Calculated properties

Crystal, Symmetry, Functional, Remark, Excess enthalpy over a mechanical mixture of I4/mmm Gd2CuO4 and I4/mmm Y2CuO4 [meV/atom]
CuYGdO4, Cmcm, DFT (r2SCAN), doubtful: the cell and its end members may not have kept one structure, 1.325